Computed values

formula & symmetry & case & expt. & method & remark & result \\
\hline
AuCoS$_{2}$ & No. 194 & - & - & SevenNet-l3i5 (machine-learned potential) & - & K$_{0}$ 91 GPa \\
LaIn$_{6}$(101) & No. 125 & 7.8 Å slab & - & PBEsol & - & WF 4.02 eV \\
Ni2SnAs & Pmmn & - & - & PBEsol & - & minimum optical phonon frequency ω$_{min}$ at the Γ point (imaginary modes negative) 74.76 cm⁻¹ \\
Mg3ZnO4 & Cm & Au substituting for Mg (site 1 of 3), 1 in 12 & - & r²SCAN+D3(BJ) & doubtful: it includes the strain energy of another functional's geometry & energy of substitution 7.83 eV \\
Mn$_{2}$Rh$_{6}$B(111) & No. 225 & 13.4 Å slab & - & HSE06 & - & computed band gap E$_{g}$ 0.00 eV \\
γ′-Pt$_{3}$Al & - & Ge dopant on a Pt site (Ge$_{Pt}$), 1 in every 24 substituted & - & HSE06 & doubtful: it includes the strain energy of another functional's geometry & energy of substitution -0.80 eV \\
ZrS3 & P21/m & Lu substituting for Zr, 1 in 8 & - & r²SCAN+rVV10 & - & total spin magnetic moment of the cell 0.999 μ_B; max. atomic spin moment m$_{s}$ 0.089 μ_B \\
Cd$_{3}$Zn$_{2}$S$_{2}$Se$_{3}$(11$\bar{2}$0) & No. 160 & 4.1 Å slab & - & HSE06 & - & surface energy γ 0.24 J/m2 \\
La$_{4}$SnSb$_{2}$ & No. 122 & - & - & optB88-vdW & - & density of states within about 0.4 eV of the Fermi energy 0.844 states/eV per atom \\
CuCoGaO4 & Imma & - & - & WC & not the ground state & density of states within about 0.4 eV of the Fermi energy 0.638 states/eV per atom; spin polarisation near the Fermi level -7.29 %; max. atomic spin moment m$_{s}$ 2.566 μ_B \\
Sc$_{3}$GaAl$_{2}$P$_{6}$ & No. 21 & - & - & HSE06 & - & directionally averaged hole effective mass (harmonic mean) 0.499 mₑ \\
TiSi$_{2}$C$_{3}$ & No. 44 & Ga dopant on a Si site (Ga$_{Si}$), 1 in every 10 substituted & - & r²SCAN & - & energy of substitution 2.45 eV \\
WNbS$_{4}$ & No. 187 & neutral W vacancy (V$_{W}$), 24-atom supercell & - & r²SCAN+D3(BJ) & - & mean outward relaxation of the nearest neighbours around the defect 0.056 angstrom; largest displacement magnitude among host-lattice atoms 0.107 angstrom \\
ilmenite-type zinc metagermanate & No. 148 & - & a = 4.957, c = 13.86 Å (ilmenite type, high-pressure phase) & PBEsol & - & a-axis lattice constant 4.987 angstrom; length of lattice vector c 13.85 angstrom; D$_{calc}$ 6.215 g/cm^3; average nearest-neighbor distance 1.904 angstrom; mean interatomic distance between germanium and its 6 nearest neighbouring atoms 1.912 angstrom \\
Y3NiAl3Ge2 & P31m & neutral Y vacancy, 27-atom cell & - & HSE06 & - & density of states within about 0.4 eV of the Fermi energy 0.339 states/eV per atom \\
Ca$_{2}$Pt$_{2}$Sn & No. 71 & - & - & PBEsol & - & elastic-constant Debye temperature T$_{D}$ 244.8 K \\